* a-InGaZnO4 (low density, 5.53 g/cc), O atom (neighbours Ga at 1.91 Å (which has 5 O), Zn at 1.92 Å (4 O), In at 2.13 Å (5 O)), quenched structure 2, no defects: r2SCAN (remark: not checked against measurements; a learned potential made the glass) initial-state O 1s core-level binding energy shift relative to the O average in the defect-free film -0.43 eV
* amorphous multicomponent oxide with In, Ga and Zn cations in a mole ratio of 10:1:1, O atom (bonded to 3 In and 1 Zn; 2.46 Å from the defect) at an O vacancy holding two H (charge +2; as one H on metal and a hydroxyl; the missing O was bonded to 3 In; nearest metals In at 1.8 Å, In at 2.3 Å, In at 2.3 Å, In at 3.2 Å and In at 3.6 Å): r2SCAN (remark: not checked against measurements; a learned potential made the glass; without the cell's charged background, about 0.2 eV higher per unit of positive charge; with the core hole its sign may differ) initial-state O 1s core-level binding energy shift relative to the O average in the defect-free film 0.62 eV, O 1s BE shift (initial state only, same atom, defective minus pristine) 0.56 eV